tetragonal SrTi2Pt2 in I4/mmm, No. 139, at the lattice parameters of SrZr2Pt2
functional: PBEsol+DMFT
maximum dynamically screened moment of a d shell in the paramagnetic state: 0.203 μ_B
max. instantaneous d moment: 1.667 μ_B
quasiparticle mass enhancement: 1.196

tetragonal Y3Ir2Pd in P4/mmm, No. 123
functional: r²SCAN
phonon-limited electrical resistivity ρ_c at 300 K: 8.550 μΩ cm
electron mean free path (EMFP) at 300 K: 13.12 nm

NaAlAsH in P63mc
functional: r²SCAN
static ε_r: 10

rhombohedral ScZn3GaO6 in R3m, No. 160
functional: DSH
calculated E_g (direct): 4.738 eV

hexagonal In3PAs2 in P63mc, No. 186
functional: PET-MAD-S 1.6 (machine-learned potential)
ΔE_f: -0.4 eV per atom

monoclinic ordered BeZnTe0.5S1.5 in Pm, No. 6
functional: HISS+SOC
calculated bandgap: 3.0 eV

tetragonal RhCo2Sn in P4/mmm, No. 123
functional: r2SCAN+rVV10
net magnetic moment μ: 0.9 μB/atom

trigonal CsSnO6I in P312, No. 149
functional: PBE0+SOC
calculated E_g (direct): 5.152 eV
Voigt–Reuss–Hill shear modulus: 22.54 GPa
VRH-averaged elastic modulus E: 59.01 GPa
elastic stiffness constant C11: 149.4 GPa
elastic stiffness constant C12: 77.67 GPa
elastic stiffness constant C13: 15.49 GPa

rhombohedral ordered PbS0.2Se0.4Te0.4 in R3m, No. 160
functional: PBEsol
remark: doubtful
hole eff. mass (directional harmonic avg.): 0.107 m_0

orthorhombic ZrRuGa in Imma, No. 74
functional: PET-OMat-S (machine-learned potential)
lowest optical phonon frequency at Γ (imaginary shown as negative): -80.00 cm-1

rhombohedral Sr2Ir3Ag in R-3m, No. 166
functional: LDA
DOS near E_F (about ±0.2 eV): 1.022 states/eV per atom

LiSrZnF6 in P312, +1.5% biaxial strain in the (0001) plane
functional: PBEsol
lowest optical phonon frequency at Γ (imaginary shown as negative): 78.38 cm-1

trigonal TiSi3C4 in P3m1, No. 156, at 5 gigapascals
functional: DD-RSH-CAM
calculated E_g (direct): 2.226 eV

tetragonal LaZn3Al in I4mm, No. 107
functional: HSE06
DOS near E_F (about ±0.2 eV): 0.346 states/eV per atom
Voigt–Reuss–Hill shear modulus: 49.18 GPa
VRH-averaged elastic modulus E: 119.5 GPa
elastic stiffness constant C11: 146.1 GPa
elastic stiffness constant C12: 19.60 GPa
elastic stiffness constant C13: 46.34 GPa

rhombohedral PbGe7 in R3, No. 146
functional: vdW-DF3-opt1
remark: doubtful: it includes the strain energy of another functional's geometry
ΔE_f: 0.2 eV per atom

Au2CdSiTe4 in I-42m
functional: PBEsol
ΔE_f: -0.1 eV per atom

LiNbO3-type MgSiO3, at 4.5 gigapascals
functional: rMS-RPBEl
calculated bandgap: 6.0 eV
experiment: MgSiO3 (enstatite, Pbca) at ambient pressure: band gap 8.8 eV (300 K, normal-incidence specular reflectance)

cubic MgLuPdAg in F-43m, No. 216
functional: LDA
ΔE_f: -0.6 eV per atom

orthorhombic ordered CsPbI2.5Br0.5 in Amm2, No. 38
functional: r²SCAN
ρ: 4.857 g/cm^3
average nearest-neighbor distance: 3.276 Å
cell parameter a: 6.415 Å
unit-cell edge length b: 11.96 Å
lattice constant c: 12.43 Å
mean separation ⟨d⟩ between iodine and its 2 closest neighbors: 3.209 Å

CaZnAgIn in F-43m
functional: HSE06
average volume per atom: 21 A^3/atom

orthorhombic LiSb3O4Cl2 in Amm2, No. 38, (100)-plane biaxial strain: +1%
functional: r²SCAN
average volume per atom: 17 A^3/atom

tetragonal BeHg3S4 in I-42m, No. 121, (001)-plane biaxial strain: +1%
functional: r²SCAN
average volume per atom: 23 A^3/atom

rhombohedral GaSnSbTe4 in R3m, No. 160
functional: r2SCAN+rVV10
ρ: 6.430 g/cm^3
average nearest-neighbor distance: 2.960 Å
cell parameter a: 4.227 Å
lattice constant c: 41.09 Å
mean Ga-site bond distance (CN = 6): 2.927 Å

orthorhombic Bi2WO6 in Aea2, No. 41, at 6 gigapascals
functional: DD-PBE0+SOC
calculated E_g (direct): 2.983 eV